Calculated properties

Calculations on HfMoN2 (P-6m2) with r²SCAN yield an electronic DOS in a window of about ±0.2 eV centered on the Fermi energy of 0.405 states/eV per atom and an average Fermi velocity of 4.637 10⁵ m/s. With GGA-PBE, we obtain for B1 hafnium nitride an electronic DOS in a window of about ±0.2 eV centered on the Fermi energy of 0.316 states/eV per atom and an average Fermi velocity of 10.54 10⁵ m/s. With GGA-PBEsol, we obtain for tetragonal SbO₂F (P4/mmm, No. 123) an electronic DOS in a window of about ±0.2 eV centered on the Fermi energy of 0.127 states/eV per atom. Calculations on hexagonal NaRu₃Si₂ (P6/mmm, No. 191) with GGA-PBEsol yield an electronic DOS in a window of about ±0.2 eV centered on the Fermi energy of 1.008 states/eV per atom, a spin polarization P close to the Fermi level of -2.54 % and a maximum site-projected spin moment of 0.456 μ_B. With DFT-LDA, we obtain for SrMnO3 (Pm-3m) (remark: not the ground state; doubtful) an electronic DOS in a window of about ±0.2 eV centered on the Fermi energy of 0.388 states/eV per atom and a spin polarization P close to the Fermi level of 80.59 %. With GGA-PBEsol, we obtain for tetragonal ZrTiN₂ (P4/mmm, No. 123) an electronic DOS in a window of about ±0.2 eV centered on the Fermi energy of 0.424 states/eV per atom and an average Fermi velocity of 7.162 10⁵ m/s. With GGA-PBEsol, we obtain for beta′-NbRu (at 6 GPa) an electronic DOS in a window of about ±0.2 eV centered on the Fermi energy of 1.128 states/eV per atom and an average Fermi velocity of 4.789 10⁵ m/s. Calculations on rhombohedral ZnPtAs₂ (R3m, No. 160) with GGA-PBEsol yield an electronic DOS in a window of about ±0.2 eV centered on the Fermi energy of 0.532 states/eV per atom and an average Fermi velocity of 5.710 10⁵ m/s. Calculations on monoclinic PtNi₃Ge₂Si₂ (Pm, No. 6) (+1.5% biaxial strain in the (100) plane) with GGA-PBE yield an electronic DOS in a window of about ±0.2 eV centered on the Fermi energy of 0.353 states/eV per atom, a strain-induced change in total energy of 3.973 meV/atom and a ⟨σ∥⟩ (tension positive) of 3.041 GPa. Calculations on hexagonal niobium diboride with LAK yield an electronic DOS in a window of about ±0.2 eV centered on the Fermi energy of 0.341 states/eV per atom and an average Fermi velocity of 8.339 10⁵ m/s. Calculations on a 2D form of SnSeTe (on the lattice of MoSeTe) with DFT-LDA yield an electronic DOS in a window of about ±0.2 eV centered on the Fermi energy of 0.513 states/eV per atom. With GGA-PBEsol, we obtain for hexagonal ErSi₂ (erbium disilicide) (P6/mmm, No. 191) (-1% biaxial strain in the (0001) plane) (remark: doubtful) an electronic DOS in a window of about ±0.2 eV centered on the Fermi energy of 3.363 states/eV per atom, an average Fermi velocity of 0.572 10⁵ m/s, a spin polarization P close to the Fermi level of -90.93 % and a strain-induced change in total energy of 0.351 meV/atom. With PBE+SOC, we obtain for fcc ruthenium an electronic DOS in a window of about ±0.2 eV centered on the Fermi energy of 1.111 states/eV per atom and an average Fermi velocity of 6.583 10⁵ m/s. Calculations on WTaCSi (R3m) with GGA-PBEsol yield an electronic DOS in a window of about ±0.2 eV centered on the Fermi energy of 0.723 states/eV per atom and an average Fermi velocity of 4.165 10⁵ m/s. Calculations on Ag2Cu3Al3 (C2/m) (at 6 GPa) with r²SCAN yield an electronic DOS in a window of about ±0.2 eV centered on the Fermi energy of 0.211 states/eV per atom. With PW91, we obtain for hexagonal SrIn₂ (P6₃/mmc, No. 194) an electronic DOS in a window of about ±0.2 eV centered on the Fermi energy of 0.171 states/eV per atom. With DFT-LDA, we obtain for rhombohedral ZrNb₄C₂N₃ (R3m, No. 160) an electronic DOS in a window of about ±0.2 eV centered on the Fermi energy of 0.405 states/eV per atom. Calculations on Al (Fm-3m) with GGA-PBE yield an electronic DOS in a window of about ±0.2 eV centered on the Fermi energy of 0.375 states/eV per atom and an average Fermi velocity of 14.73 10⁵ m/s. With GGA-PBE, we obtain for rhombohedral NbSiC₂ (R3m, No. 160) (+3.6% shear strain between [11-20] and [1-100]) an electronic DOS in a window of about ±0.2 eV centered on the Fermi energy of 0.471 states/eV per atom, an average Fermi velocity of 3.303 10⁵ m/s, a strain-induced change in total energy of 6.278 meV/atom and a tangential stress of 4.497 GPa. Calculations on orthorhombic SbFeCTe (Pmn2₁, No. 31) with revPBE yield an electronic DOS in a window of about ±0.2 eV centered on the Fermi energy of 0.670 states/eV per atom and a maximum site-projected spin moment of 2.229 μ_B. Calculations on tetragonal Sc₂ZnSi (P4/mmm, No. 123) (at 3 GPa) with r²SCAN yield an electronic DOS in a window of about ±0.2 eV centered on the Fermi energy of 0.580 states/eV per atom and an average Fermi velocity of 3.230 10⁵ m/s. With GGA-PBEsol, we obtain for Mo (molybdenum) an electronic DOS in a window of about ±0.2 eV centered on the Fermi energy of 0.618 states/eV per atom, an average Fermi velocity of 7.959 10⁵ m/s and an energy relative to fcc of -434.3 meV/atom. Calculations on cubic V₃Co (Pm3̄n, No. 223) (-0.8% biaxial strain in the (001) plane) with GGA-PBEsol (remark: doubtful) yield an electronic DOS in a window of about ±0.2 eV centered on the Fermi energy of 0.757 states/eV per atom. With TPSS, we obtain for orthorhombic Pt₂GaSb (Pmn2₁, No. 31) (-1.2% biaxial strain in the (001) plane) an electronic DOS in a window of about ±0.2 eV centered on the Fermi energy of 0.260 states/eV per atom.